Computed values

In$_2$Ga$_7$Te$_9$ (C2/m, monoclinic) by r2SCAN+rVV10 -> total magnetic moment per atom 0.00 μB per atom
BaRu$_2$Al$_9$ (P6/mmm, hexagonal) by r2SCAN -> charge-current spin polarization P$_j$ (majority spin positive) 0.00 %, minimum plasma frequency over all directions 3.07 eV, max. eigenvalue of the ω$_p$ tensor 4.56 eV, ρλ product 20.1 10⁻¹⁶ Ω m², product of bulk resistivity and mean free path along the most favourable axis 13.5 10⁻¹⁶ Ω m², resistivity times electron mean free path along the axis where the product is largest 26.7 10⁻¹⁶ Ω m²